Computed values

CaMnPF [P4/nmm] / DFT-HSE06 / birefringence at 248 nm on HSE06's bands 0.484 / refractive index at 248 nm on HSE06's bands 1.99
cesium lanthanum copper selenide (CsLa₂CuSe₄) [Cmcm] / DFT-HSE06 / birefringence at 248 nm on HSE06's bands 0.379 / refractive index at 248 nm on HSE06's bands 2.43
magnesium molybdenum sulfide (MgMo₃S₄) [P1̄] / DFT-HSE06 / birefringence at 248 nm on HSE06's bands 0.275 / refractive index at 248 nm on HSE06's bands 2.68